{"formula": "otherwise clean Si(001)-2×1", "case": "reaction Cl* + H* → HCl(g) (recombinative desorption) at the two atoms of one dimer (Si-Cl and Sn-H), 2.36 nm² cell", "xc": "HSE06-D3(BJ)//r2SCAN+rVV10", "remark": "not checked against measurements", "reaction energy (to the separated products) [eV]": 2.04, "reaction energy (to the adsorbed products, before desorption) [eV]": 1.67, "desorption energy of the gaseous product [eV]": 0.37}
{"formula": "HF-induced Al–F bond rupture in AlF2(H2O)3-F in aqueous media", "case": "explicit solvation by 3 further H2O, 1 mol dm⁻³ etchant, mechanism in which the metal first coordinates the new ligand", "xc": "ωB97M-V/SMD//B3LYP-D4", "remark": "this method missed its lab check; ωB97M-V's barriers on metals are below measured ones", "gas-phase electronic part of the Gibbs energy barrier at 25 °C [kJ/mol]": 31.2, "continuum solvation part of the Gibbs energy barrier at 25 °C [kJ/mol]": 4.7, "zero-point part of the Gibbs energy barrier at 25 °C [kJ/mol]": -6.7, "thermal enthalpy part of the Gibbs energy barrier at 25 °C [kJ/mol]": 0.3, "entropic (-TΔS) part of the Gibbs energy barrier at 25 °C [kJ/mol]": -0.8}
{"formula": "gaseous GeF2(NH2)2⁺", "case": "doublet, cation of: diaminodifluorogermane", "xc": "ωB97X-D3(BJ)", "Hirshfeld charge on the Ge atom [e]": 0.77, "Hirshfeld charge on each F atom [e]": -0.17, "least positive Hirshfeld charge on one amido ligand [e]": 0.08, "most positive Hirshfeld charge on one amido ligand [e]": 0.48, "Hirshfeld spin population on the Ge atom": 0.03, "Hirshfeld spin population on each F atom": 0.00}
{"formula": "transformation of surface-bound Mo(NH2)F6 into surface-bound Mo(HF)(NH)F5 on the Mo/N-terminated (001) facet of β-phase Mo2N", "xc": "harmonic transition-state theory on RPBE//rev-vdW-DF2", "remark": "only an estimate, as no saddle converged", "log10 of the forward rate constant in s⁻¹ (200 °C)": 1.1, "log10 of the forward rate constant in s⁻¹ (300 °C)": 3.1, "log10 of the forward rate constant in s⁻¹ (400 °C)": 4.6}
{"formula": "amorphous 4:1:1 indium-gallium-zinc oxide", "case": "O atom (bonded to 3 In and 1 Zn; 3.87 Å from the defect) at an O vacancy holding one H (charge +1; as H on metal; the missing O was bonded to 1 In and 2 Ga; nearest metals Ga at 1.8 Å, In at 2.3 Å, Ga at 2.7 Å, In at 3.6 Å and In at 3.6 Å)", "xc": "r2SCAN", "remark": "such values missed their lab check; a learned potential made the glass", "quadrupole coupling C_Q of ¹⁷O [MHz]": -2.39, "field-gradient asymmetry η": 0.80}
{"formula": "reaction InF3(g) + Si2H6(g) → In(SiH3)F2(g) + SiH3F(g)", "xc": "ωB97X-D3(BJ)", "In-Si distance (new bond in the first product) [Å]": 2.51, "In-Si Mayer bond order (new bond in the first product)": 0.95, "Hirshfeld charge on the In in the first product [e]": 0.68, "Si-F distance (new bond in the second product) [Å]": 1.61, "Si-F Mayer bond order (new bond in the second product)": 1.06, "Hirshfeld charge on the Si in the second product [e]": 0.43}
{"formula": "SiHOH(ads) → OH(ads) + SiH(ads) on Si-terminated t-MoSi2(112)", "xc": "optB88-vdW//rev-vdW-DF2", "remark": "the same calculation in rev-vdW-DF2 missed its lab check", "activation barrier from the adsorbed reactant [eV]": 0.40}
{"formula": "amorphous Ga-Zn-O with Ga:Zn = 5:1", "case": "O vacancy holding one H (charge 0; as H on metal; the missing O was bonded to 3 Ga; nearest metals Ga at 1.6 Å, Ga at 1.8 Å, Ga at 2.3 Å, Ga at 3.4 Å and Ga at 3.5 Å)", "xc": "r2SCAN", "remark": "not checked against measurements; a learned potential made the glass; this form is never the stable one in HSE06", "standard deviation of the whole ESR pattern from In, Ga and H hyperfine splittings [mT]": 159.3, "standard deviation of the whole ESR pattern from In, Ga and H hyperfine splittings (without the nucleus that adds most) [mT]": 9.6, "participation ratio of the spin (as a share of a cell of about 170 atoms)": 0.020}
{"formula": "GaSb", "sg": "F-43m", "case": "Frank partial of interstitial type, Burgers vector 1/3⟨111⟩, line along ⟨110⟩, fault plane (111), lowest core structure found, dipole array with cores 22 Å apart", "xc": "dielectric-dependent r2SCAN hybrid on r2SCAN geometries", "remark": "not checked against measurements; the cell has little or no gap, so it may not be converged; an electronic state is unsure", "line energy (core, elastic and stacking fault parts, mean of the Ga and Sb cores) [eV/Å]": 0.869}
{"formula": "rutile TiO2 with 1 Ti replaced by Al and 1 interstitial hydrogen in a supercell of 8 formula units", "case": "lowest-energy configuration found, (101) film coherently strained to RuO2, space group P1, ideal rutile axes", "xc": "LDA", "remark": "the same calculation in r2SCAN+rVV10 missed its lab check; for one orientation of the dopants; r2SCAN+rVV10 missed a lab check of how strain shifts anatase's soft mode; undoped rutile TiO2 comes out much too soft", "soft-mode frequency along a [cm-1]": 62, "soft-mode frequency along b [cm-1]": 62, "soft-mode frequency along c [cm-1]": 121, "soft-mode share of the ionic permittivity along a": 0.23, "soft-mode share of the ionic permittivity along b": 0.16, "soft-mode share of the ionic permittivity along c": 0.44}
{"formula": "a-InGaZnO4 model prepared by cooling at 270 K/ps", "case": "H atom (of a hydroxyl; nearest O at 0.974 and 2.37 Å; its O has Ga at 1.95 Å (which has 4 O), In at 2.29 Å (6 O)) at interstitial H (charge -1; as a hydroxyl; nearest metals Ga at 2.4 Å, In at 2.5 Å, Zn at 2.6 Å, In at 2.7 Å and Zn at 2.7 Å)", "xc": "LAK on r2SCAN geometries", "remark": "such values missed their lab check, which had only other elements; a learned potential made the glass; it may ionize in a larger cell; metals trap two of the electrons, and in HSE06 such forms are almost never as stable as charge +1; includes a lasting rearrangement of the glass", "quadrupole coupling C_Q of ²H [MHz]": 0.272, "field-gradient asymmetry η": 0.06}
{"formula": "O-substituted N site in an a-Al2O3 layer stack contacted by TiN(001) electrodes", "case": "interface 1, first electrode layer from the oxide, 1 aluminum and 5 titanium neighbours, N = 8.6×10¹³ cm⁻²", "xc": "HSE06", "remark": "one site in one model; includes a wider rearrangement of the stack; not checked against measurements", "formation energy at the electrode's Fermi level (against O2 molecules and N2 molecules) [eV]": -1.73}
{"formula": "isolated neutral Fe–Pb atom pair", "case": "lowest electronic state found, relative to the separated-atom limit", "xc": "scalar-relativistic LDA", "remark": "not checked against measurements", "interaction energy (0.8 Å apart) [eV]": 469.3, "interaction energy (0.9 Å apart) [eV]": 290.1}
{"formula": "AlH3Cl(ads) → AlH2Cl(ads) + H(ads) on the W(110) surface", "xc": "rev-vdW-DF2", "Al-H distance in the transition state (breaking bond) [Å]": 1.93, "magnitude of the transition state's imaginary frequency (rigid slab) [cm-1]": 284, "net Bader charge on the adsorbate in the transition state [e]": -0.43, "zero-point correction to the forward barrier [eV]": -0.05}
{"formula": "GeH(SiH3)(OH)-H + H2O (aqueous Ge-H cleavage, SiGe cluster model)", "case": "pure water, 3 explicit water molecules added, direct reaction, no adduct formed", "xc": "B3LYP-D4/C-PCM", "remark": "this method missed its lab check; ωB97M-V's barriers for Ge and SiGe are far above those from measured etch rates", "Gibbs energy rise at 25 °C (between the two points that set ωB97M-V's barrier) [kJ/mol]": 160.3}
{"formula": "the gas-phase dissociative electron attachment e⁻ + ZnH(OtBu) → Zn(OtBu)⁻ + H", "xc": "ωB97M-V//ωB97X-D3(BJ)", "remark": "not checked against measurements", "thermochemical threshold energy at 0 K [eV]": 1.77}
{"formula": "Si• with Ge, O and Si back bonds near the interface of HfO2/SiO2 on Si0.5Ge0.5(001) coherently strained to Si", "case": "0.4 Å into the Si0.5Ge0.5 from interface 4, the lower (001) face of Si0.5Ge0.5 against SiO2, total charge 0, reaction: Si-H → bare Si + H in a nearby bond", "xc": "r2SCAN + harmonic transition-state theory", "remark": "one path at one site in one model; the bonds that change differ from those named; only H's modes are counted; no tunnelling; the same calculation in HSE06 missed its lab check", "kinetic isotope effect on the forward rate, hydrogen over deuterium (at 125 °C)": 1.9, "kinetic isotope effect on the forward rate, hydrogen over deuterium (at 400 °C)": 1.6, "kinetic isotope effect on the reverse rate, hydrogen over deuterium (at 125 °C)": 2.0, "kinetic isotope effect on the reverse rate, hydrogen over deuterium (at 400 °C)": 1.6}
{"formula": "SiClI3 adsorbed on Si-terminated NiSi2(111)", "xc": "rev-vdW-DF2", "remark": "this method missed its lab check", "adsorption energy (negative if bound) [eV]": -0.71, "formation energy (against HCl(g), SiH4(g), HI(g) and H2(g)) [eV]": -3.46}
{"formula": "dissociative ionization of gas-phase H3PO3 by electron impact to give PO(OH)2⁺ + H + 2e⁻", "case": "parent molecule: phosphonic acid", "xc": "PBE0-D3(BJ)//ωB97X-D3(BJ)", "remark": "not checked against measurements", "thermochemical threshold energy at 0 K [eV]": 11.92}
{"formula": "beta-Si3N4", "case": "Mg_i diffusion, path: the lowest for long-range travel along one line, charge +2", "xc": "PBEsol", "remark": "not checked against measurements", "lowest principal value of the saddle's elastic dipole less the ground state's orientation average (positive if it expands the crystal) [eV]": -0.5, "middle principal value of the saddle's elastic dipole less the ground state's orientation average (positive if it expands the crystal) [eV]": 0.4, "highest principal value of the saddle's elastic dipole less the ground state's orientation average (positive if it expands the crystal) [eV]": 0.4}
{"formula": "the gas-phase dissociative electron attachment e⁻ + ZnEt(CF3) → Zn(CF3)⁻ + C2H5", "xc": "B2GP-PLYP-D3(BJ)//ωB97X-D3(BJ)", "remark": "not checked against measurements", "thermochemical threshold energy at 0 K [eV]": 1.12}
{"formula": "gas-phase dissociative ionization e⁻ + Si(NEt2)2 → Si(NEt2) + NEt2⁺ (rearranged) + 2 e⁻", "xc": "ωB97M-V//ωB97X-D3(BJ)", "remark": "not checked against measurements", "thermochemical threshold energy at 0 K [eV]": 8.63}
{"formula": "free-standing ZrO2 slab (parent phase: tetragonal P42/nmc, orientation: (112), cation layers: 3)", "case": "3.6 x 3.6 x 5.2 Å reference cell for hkl, uncovered surfaces, symmetry kept fixed", "xc": "HSE06 on r2SCAN+rVV10 geometries", "remark": "not checked against measurements; keeps its phase only while its symmetry is held; the k-mesh can miss a band edge", "electron affinity (from the bulk band edge, mean of both faces) [eV]": 1.47}
{"formula": "Ru self-diffusion along the coincidence interface of Ru(0001) with N-terminated WC-type TaN(0001)", "case": "near-coincidence 16:13 cell, rotated through 13.9°, TaN layer under 2.2% and 2.2% in-plane strain", "xc": "RPBE", "remark": "the same calculation in r2SCAN missed its lab check; an idealized interface", "migration barrier of the Ru vacancy (along [2-1-10]) [eV]": 1.78, "migration barrier of the Ru vacancy (along [01-10]) [eV]": 1.78, "migration barrier of the Ru self-interstitial (along [2-1-10]) [eV]": 1.05, "migration barrier of the Ru self-interstitial (along [01-10]) [eV]": 1.05}